Calculated properties

Formula & Space group & Functional & Result \\
\hline
ScNi4P2 & Cmmm & r2SCAN & formation enthalpy -0.72 eV atom⁻¹ \\
Zr4W2Re7 & R-3m & r2SCAN & shear modulus G 91 GPa; Young modulus 245 GPa \\